Q: What does r2SCAN ΔSCF on r2SCAN+rVV10 geometries give for a C atom (bonded to 3 H and C; one of 2 alike) of intact adsorbed AlMe2(OiPr) on TiN(111) with NH adsorbed at 100% of the lattice positions that the next N atoms would occupy (at a coverage of 1.08/nm²) (remark: its lab check passed, but had no case like this; an idealized termination; the hole is probably overscreened in this small cell)?
A: The core-level C 1s binding energy (from the Fermi level, calibrated to one measured line) is 285.63 eV.